DFT results

According to MACE-MPA-0+D3(BJ) (machine-learned potential), GaBN₂ [P4̄m2] has an atomic volume of 8.3 Å^3/atom.